1. Sn2Bi2STe4 (R3m), on the lattice of Ge2Bi2STe4: r2SCAN+rVV10 calculated band-gap energy 0.0 eV